First-principles data

crystal, space group, functional, result
spinel Yb₂FeS₄, -, r2SCAN meta-GGA, average partial charge on ytterbium by Bader partitioning 1.76 e; average partial charge on iron by Bader partitioning 1.33 e; average partial charge on sulfur by Bader partitioning -1.21 e
Sc₆P₂S, P2₁/c, r2SCAN meta-GGA, average partial charge on scandium by Bader partitioning 1.02 e; average partial charge on phosphorus by Bader partitioning -2.20 e; average partial charge on sulfur by Bader partitioning -1.73 e